PBE run on Hf3O8Zr [I-42m, No. 121] finished: mass per unit volume = 9.197 g/cc, mean NN distance = 2.075 Å, cell length a = 5.101 Å, lattice parameter c = 20.95 Å
HSE06@PBE run on MgO [Fm-3m] finished: calculated E_gap = 6.72 eV; vs observed: band gap 7.83 eV
PBE run on O3PbZr [P4mm, No. 99], +2.4% equibiaxial strain in (100) finished: strain energy per atom = 9.697 meV/atom, average in-plane stress (tensile positive) = 3.964 GPa
GFN1-xTB (tight binding) run on In3PAs2 [P3m1], P3m1 order with 17% unlike pairs finished: volume per atom = 27.5 Å³/atom
PBEsol run on CsHgSe3Y [Cmcm, No. 63], +2% equibiaxial strain in (001) finished: effective mass of electrons = 0.21 m₀
LDA (VWN) run on BP [P-6m2, No. 187], -1% equibiaxial strain in (0001) finished: effective mass of electrons = 0.31 m₀; vs observed: unstrained BP (zincblende, F-43m): electron mass 0.67 m_e (300 K)
MACE-MPA-0+D3(BJ) (machine-learned potential) run on Sc2SeTe2 [R3m, No. 160] finished: Hill shear modulus = 21.34 GPa, Young's modulus E in the Hill approximation = 50.83 GPa, elastic tensor component C11 = 77.29 GPa, elastic tensor component C12 = 11.55 GPa, elastic tensor component C13 = 6.00 GPa, elastic tensor component C33 = 51.00 GPa
SevenNet-0 (machine-learned potential) run on InNaO [P4/mmm, No. 123] finished: K_0 = 43 GPa
PBEsol run on B4ReTc [C2/m, No. 12] finished: volume per atom = 8.9 Å³/atom
rigid-ion Morse (force field) run on tetragonal SrTiO3 [I4/mcm], -2.4% biaxial strain in the (001) plane (remark: doubtful) finished: strain energy per atom = 12.05 meV/atom, average in-plane stress (tensile positive) = -6.940 GPa
rVV10 run on WMoS2Te2 [P-6m2] (remark: without LO-TO splitting) finished: highest optical phonon frequency at Γ = 387 1/cm
PBEsol run on Ba3SnO4, sheet, -1% uniaxial strain along a shortest lattice vector finished: unit-cell edge length b = 7.939 Å, mean NN distance = 2.323 Å, z_max − z_min of the atomic positions = 2.260 Å, min. Sn–1NN distance = 2.139 Å, d_max from Sn to its first coordination shell = 2.139 Å, in-plane transverse strain = 0.412 %